Computed values

Li6V2O7 [P-1] / HSE06 hybrid DFT / computed band gap: 2.97 eV
BiTiNbO6 (bismuth titanium niobium oxide) [P1, triclinic] / r2SCAN+rVV10 / net magnetic moment: 0.00 μB per atom
TaNbN (tantalum niobium nitride) [P4/nmm, tetragonal] / r2SCAN meta-GGA / volume: 13.1 Å³ per atom
CsHNO2P [R-3, rhombohedral] / r2SCAN meta-GGA / density: 3.63 g/cm³ / energy above competing phases: -30 meV/atom / cohesive energy: 4.49 eV/atom
GeScSe [P4/nmm, tetragonal] / r2SCAN meta-GGA / volume: 19.6 Å³ per atom
Ti2Mo3Si3 [I4/m] / r2SCAN meta-GGA / net magnetic moment: 0.00 μB per atom
Tl3TaSe2S2 [Fmm2] / r2SCAN+rVV10 / formation energy: -0.74 eV per atom
Sr23ScZr4O32 (strontium scandium zirconium oxide) [Cmmm, orthorhombic] / r2SCAN0 / volume: 16.9 Å³ per atom
ordered CdSn0.5Ge0.5As0.125P1.875 [P1, triclinic] / r2SCANh / computed band gap: 1.47 eV
ordered Mg0.75Hg0.25Te [P-43m, cubic] / r2SCAN meta-GGA / formation energy: -0.84 eV per atom
Hg2ZnS3 (mercury zinc sulfide) [Cmc2_1, orthorhombic] / an optimally tuned hybrid (PBE-based) / tuned share of exact exchange at short range: 24.9 % / spread of the Wannier function that it's tuned on: 2.28 Å²
ordered Cd0.2Zn0.8S [P3m1, trigonal] / r2SCAN meta-GGA / net magnetic moment: 0.00 μB per atom